CdSSe4 (Pmn2_1, #31)
functional: DFT (PBE)
electron band mass: 0.49 m_e

InAlS3 (Cm, #8), -1% uniaxial strain along [010]
functional: TASK
electron band mass: 0.43 m_e